diamond-cubic germanium, Ru interstitial defect (Ru_i), μi = μi(pure element) for every species | rev-vdW-DF2 with HSE06 band edges (remark: an unsure finite-size correction; a lower state may be missing; not checked against measurements) | formation energy with Fermi level in mid gap: 3.06 eV | most stable charge with Fermi level in mid gap: -1 e
β-Si3N4(0001) surface terminated with 6.0 OH nm⁻² and 6.0 NH nm⁻², reaction O-H* + MoO2(acac)2 → O-MoO2(acac)* + Hacac (MoO2(acac)2 = bis(acetylacetonato)dioxomolybdenum), 1.50 nm² surface unit cell | optB88-vdW//r2SCAN+rVV10 (remark: r2SCAN+rVV10 missed its lab check on barriers; the slab has a lower form) | activation barrier (from the adsorbed state): 0.65 eV | transition-state energy (relative to the separated reactants): -0.90 eV
RuO4 adsorbed on amorphous SiO2 with 2.1 OSiMe3 and 2.1 OH per nm², coverage 0.69 per nm², intact | RPBE-D3//r2SCAN+rVV10 (remark: not checked against measurements; distant slab atoms move, so it may depend on the cell's size; one small patch, and a learned potential made the glass; the surface is metastable, as it has a lower form; at best metastable, as a reacted form is lower in r2SCAN+rVV10) | adsorption energy (negative if bound): -0.52 eV
2H-WS2 [P63/mmc], Sn on W's site, in the growth that favours it most, with chemical potentials relative to the elements of -0.52 eV for Sn and -1.7 eV for W | r2SCAN+rVV10 with HSE06 band edges (remark: not checked against measurements) | formation energy with Fermi level at valence band top (charge -1): 4.53 eV | formation energy with Fermi level at valence band top (charge -2): 5.59 eV | formation energy with Fermi level in mid gap: 3.74 eV
B20 CoSi(001) / 7 atomic planes of N-terminated rock-salt TaN(111) / B20 CoSi(001) junction, lowest layer named first, shared in-plane supercell holding 5:12:5 surface cells, peak strain 2.7%, angle between close-packed rows across the lower interface 7°, across the upper 7° | LDA + Landauer transport (remark: the same calculation in r2SCAN missed its lab check on sharp joins of pure metals; an idealized interface; a layer is distorted or partly rebuilt; may not be converged; sensitive to the cell, as the crystal has few channels; its magnetic state is unsure; a lower structure may exist) | specific resistance of one spin channel alone (spin up): 77.3 fΩ m² | specific resistance of one spin channel alone (spin down): 77.2 fΩ m²
pristine TiN(100), reaction [C4H9S]* + Hf(NMe2)4 → NMe2* + [C4H9S]Hf(NMe2)3 (Hf(NMe2)4 = tetrakis(dimethylamido)hafnium) at a full inhibitor layer of butanethiol (bound by BuSH → C4H9S* + ½ H2; 5.6 per nm²), less one molecule per cell,, 1.78 nm² surface unit cell | rev-vdW-DF2//r2SCAN+rVV10 (remark: not checked against measurements; from a constrained structure, not a true saddle; its electronic state is in doubt; the reference layer relaxed to a lower form) | activation barrier (from the adsorbed state): 3.65 eV
amorphous InGaZnO4, O atom (neighbours Ga at 1.86 Å (which has 4 O), Ga at 1.88 Å (4 O), In at 2.20 Å (5 O); 2.41 Å from the defect) at an O vacancy (charge +2; the missing O was bonded to 2 Ga and 1 Zn; nearest metals Ga at 1.6 Å, Zn at 1.9 Å, Zn at 2.5 Å, Ga at 2.8 Å and Zn at 3.1 Å) | HSE06 ΔSCF on r2SCAN geometries (remark: not checked against measurements; a learned potential made the glass; includes a lasting rearrangement of the glass; without the cell's charged background, about 0.2 eV higher per unit of positive charge) | core-level O 1s binding-energy shift (relative to its element's mean in the defect-free film): 0.50 eV
the reaction Al(CH3)ClF* → AlClF* + CH3* on Al-terminated Al3Ti(110) | optB88-vdW//rev-vdW-DF2 (remark: the same calculation in rev-vdW-DF2 missed its lab check; the top lies below the separated reactants or products) | activation barrier from the adsorbed reactant: 0.41 eV | energy of the transition state relative to the gas-phase reactant: -1.40 eV
β-Ga2O3(001) slab in vacuum (6 cation layers, bulk space group C2/m), 4 HF adsorbed per side per 37 Å², (2×1) surface unit cell, indices of the 12.2 × 3.0 × 5.8 Å bulk cell | PBEsol on r2SCAN+rVV10 geometries (remark: not checked against measurements) | surface energy (mean of both faces, relative to the crystal and free HF at 0 K): -1.0 J/m² | energy relative to the bulk β (C2/m) phase and free HF at 0 K: -185.4 meV per cation | energy change from the bare film (per HF taken up, negative if favorable): -1.380 eV
amorphous TiO2 surface with an OH density of 4.1 nm⁻², reaction O-H* + Hf(NMe2)4 → O-Hf(NMe2)3* + HNMe2 (Hf(NMe2)4 = tetrakis(dimethylamido)hafnium) at a full inhibitor layer of bis(dimethylamino)dimethylsilane (bound by SiMe2(NMe2)2 + H* → SiC4H12N* + C2H7N; 2.0 per nm²), 1.46 nm² surface unit cell | r2SCAN+rVV10 (remark: not checked against measurements; one patch of a glass that a learned potential made) | reaction energy (from the separated reactants to the adsorbed products): -1.59 eV | reaction energy (from the separated reactants to the separated products): -0.98 eV
the reaction CH3CH(CH3)NC(CH3)O* → CH3CH(CH2)NC(CH3)O* + H* on Co(0001) | optB88-vdW//rev-vdW-DF2 (remark: not checked against measurements) | reaction energy (each species adsorbed separately): 0.11 eV
SiCl2F2 adsorbed on CsCl-type RuSi(110) with Ru/Si termination | detailed balance with unit sticking on optB88-vdW//rev-vdW-DF2 (remark: the same calculation in rev-vdW-DF2 missed its lab check on binding energies) | log10 of the desorption rate constant in s⁻¹ (200 °C): 12.1 | log10 of the desorption rate constant in s⁻¹ (300 °C): 12.7 | log10 of the desorption rate constant in s⁻¹ (400 °C): 13.1
the reaction RuH* → Ru* + H* on Ru(0001) | rev-vdW-DF2 (remark: this method puts whole depositions too far uphill) | reaction energy (each species adsorbed separately): -0.24 eV
amorphous Ga-Zn-O with Ga:Zn = 1:1, O atom (bonded to 2 Ga and 1 Zn; to 2 Ga and 2 Zn without the defect; 2.39 Å from the defect) at interstitial H (charge -1; as a hydroxyl; nearest metals Ga at 2.4 Å, Zn at 2.4 Å, Zn at 2.7 Å, Zn at 3.1 Å and Zn at 3.2 Å) | r²SCAN (remark: not checked against measurements; a learned potential made the glass; metals trap two of the electrons, and in HSE06 such forms are almost never as stable as charge +1; includes a lasting rearrangement of the glass; without the cell's charged background, about 0.2 eV higher per unit of positive charge; with the core hole its sign may differ) | initial-state O 1s binding-energy shift (relative to its element's mean in the defect-free film): -0.13 eV | initial-state O 1s binding-energy shift (relative to the same atom without the defect): -0.73 eV
Pca2₁ ZrO2 with Sc on 3.12% and Ta on 3.12% of the cation sites, stress-free, single Zr30ScTaO64 special quasirandom structure, collective polarization reversal through the nonpolar tetragonal intermediate | PBEsol (remark: the same calculation in r2SCAN+rVV10 missed its lab check; real films switch at far lower fields) | intrinsic coercive field from the path's steepest slope (forward): 10.8 MV/cm | intrinsic coercive field from the path's steepest slope (backward): 10.9 MV/cm
gas-phase negative ion formation via e⁻ + NbCl5(PH3) → NbCl4(PH3) + Cl⁻ | PBE0-D3(BJ)//ωB97X-D3(BJ) (remark: not checked against measurements) | thermochemical threshold energy at 0 K: -0.61 eV
O in place of one Ru atom 1.3 Å below the Al-terminated RuAl(100) surface, O relaxes off the site | r2SCAN+rVV10 on rescaled rev-vdW-DF2 geometries (remark: the same calculation in rev-vdW-DF2 missed its lab check on pure metals) | substitution energy (O taken from gaseous H2O minus H2, Ru returned to solid Ru): -0.13 eV | segregation energy (from the like site 4.3 Å deep, negative if this site is favored): -2.46 eV
Ge (Fd-3m) substitutionally doped with 1.4×10²¹ cm⁻³ Tl (3.12 at.%), regularly spaced neutral dopants, constrained to the pristine r2SCAN cell, no SO coupling, CBM assigned to the L point | HSE06 on r2SCAN geometries (remark: not checked against measurements) | energy of the conduction valley at Γ relative to the band edge (undoped host): -0.047 eV | change on doping in the energy of the conduction valley at Γ relative to the band edge: -0.008 eV | energy of the conduction valley at 0.81 of the way from Γ to X relative to the band edge (undoped host): 0.323 eV | change on doping in the energy of the conduction valley at 0.81 of the way from Γ to X relative to the band edge: -0.006 eV
the aqueous equilibrium [WO2(C2H4NO2)(OH)2]⁻ ⇌ [WO3(C2H4NO2)(OH)]²⁻ + H⁺, ligand, in any protonation state: glycinate | ωB97M-V/SMD//B3LYP-D4 with 12 explicit outer waters (remark: this method missed its lab check; the method's mean absolute error on like measurements is 1.6 log units) | pKa at 25 °C: 8.7 | standard Gibbs energy of reaction at 25 °C: 49.7 kJ/mol
tin-doped Hf0.5Zr0.5O2 in the polar Pca2_1 phase, Sn on 6.25% of cation sites, (001)-oriented film, ε = +2% (biaxial), one Hf15Zr15Sn2O64 special quasirandom structure, monodomain, x1 along the long cell axis, x3 along P referenced to fluorite | r²SCAN (remark: not checked against measurements) | elastic constant C44: 84 GPa | elastic constant C55: 49 GPa | elastic constant C66: 94 GPa
OH-terminated amorphous Al2O3 (7.2 OH nm⁻²), surface Al atom (bonded to 6 O; 2.8 Å below the surface's top heavy atom) | HSE06 ΔSCF on r2SCAN+rVV10 geometries (remark: one small patch, and a learned potential made the glass; the surface is metastable, as it has a lower form) | core-level Al 2p3/2 binding-energy shift (relative to the substrate's own line): 0.46 eV
Cu (111), bare, reaction HfCpCl3 → Hf(C5H5)Cl2* + Cl* (HfCpCl3 = trichloro(cyclopentadienyl)hafnium) at a full inhibitor layer of acetylacetone (enol) (bound by Hacac → C5H7O2* + ½ H2; 2.7 per nm²), 1.48 nm² surface unit cell | r2SCAN+rVV10 (remark: the inhibitors move aside, over an unknown barrier) | Bader charge of the reacting Hf atom at the transition state: 2.08 e | Bader charge of the reacting Cl atom at the transition state: -0.61 e
Mg-doped monoclinic ZrO2 (P21/c) with Mg on 3.12% of cation sites and charge-compensating vacancies on 1.56% of O sites, film constrained in plane to the (001) net of the polar phase, biaxially strained by +3%, own lowest-energy orientation, alloy modeled by one Zr31MgO63 SQS | HSE06 on r2SCAN+rVV10 geometries (remark: not checked against measurements) | highest filled level relative to the polar Pca21 film's (aligned at the anions): 0.01 eV | lowest empty level relative to the polar Pca21 film's (aligned at the anions): -0.02 eV
Al2NiSc [Cmcm], (101) top surface, current along [10-1], single crystal with fully diffuse surfaces | r2SCAN + a Boltzmann size-effect model (remark: not checked against measurements; its bulk resistivity comes from a calculation that missed its lab check) | square-wire resistivity at 295 K (5 nm wide): 60.3 μΩ cm | square-wire resistivity at 295 K (10 nm wide): 40.6 μΩ cm | square-wire resistivity at 295 K (20 nm wide): 30.5 μΩ cm
cristobalite-like GeSe2 [I-42d], P on Se's site | r2SCAN+rVV10 with HSE06 band edges (remark: this method missed its lab check) | highest stable charge: 1 e | lowest stable charge: -1 e
bare CoSi2(111) slab whose topmost trilayer is Si–Co–Si, surface Si atom (bonded to 3 Co and 2 Si, and to Cl of the adsorbate; level with the adsorbate-free surface's top heavy atom; one of 2 alike) beside reacted SiCl4 (split into Cl2Si (on Co) and 2 × Cl (on Co and Si)), coverage = 0.91/nm2 | PBEsol ΔSCF on r2SCAN+rVV10 geometries (remark: its lab check passed, but had no case like this; other products may be lower) | core-level Si 2p3/2 binding energy (from the Fermi level, calibrated to one measured line): 99.83 eV | core-level Si 2p3/2 binding-energy shift (relative to the substrate's own line): 0.26 eV
the aqueous cleavage of the Si-B bond of Si(OH)3-BH3⁻ (a cluster model of boron-doped silicon) by water, 3 further explicit waters, in pure water, direct path with no adduct | LC-ωPBE-D3(BJ)/SMD//B3LYP-D4 (remark: this method missed its lab check; the change with temperature is unreliable) | log10 of the Eyring rate per bond in s⁻¹ (80 °C, in pure water): -9.1 | log10 of the Eyring rate per bond in s⁻¹ (160 °C, in pure water): -6.7
AlN held in the flat h-BN-type structure with 8.33% cation substitution by lanthanum arranged as complete [0001] columns, Al44La4N48 cell at its equilibrium lattice parameters | r²SCAN (remark: not checked against measurements) | lattice constant a: 3.428 Å | lattice constant c: 4.154 Å
lone N atom on a substrate-free pristine SiO2 bilayer with a hexagonal lattice | rev-vdW-DF2 on r2SCAN+rVV10 geometries (remark: r2SCAN+rVV10 missed the one such barrier measured; the atom probably desorbs more easily than it passes; partly strain, at r2SCAN+rVV10's lattice constant) | barrier to pass through the sheet from where it lands: 0.30 eV
HCO* dissociation to CH* + O* at the (110) surface of tungsten | harmonic transition-state theory on optB88-vdW//rev-vdW-DF2 (remark: the same calculation in rev-vdW-DF2 missed its lab check on barriers) | log10 of the forward rate constant in s⁻¹ (200 °C): 11.8 | log10 of the forward rate constant in s⁻¹ (300 °C): 12.1 | log10 of the forward rate constant in s⁻¹ (400 °C): 12.3 | log10 of the backward rate constant in s⁻¹ (300 °C, per site at unit coverages): -5.7
the gas-phase dissociation MnI → Mn + I | CCSD(T)//ωB97X-D3(BJ) (remark: not checked against measurements; includes a large, rough spin-orbit shift) | bond dissociation energy at 0 K: 2.15 eV
cerium-doped Hf0.5Zr0.5O2 in the polar Pca2_1 phase, Ce on 6.25% of cation sites, film constrained in plane to the (111) net of the polar phase, biaxially strained by -3%, own lowest-energy orientation, alloy modeled by one Hf15Zr15Ce2O64 SQS | HSE06 on r2SCAN+rVV10 geometries (remark: not checked against measurements) | energy relative to the polar Pca21 film: -0.7 meV per formula unit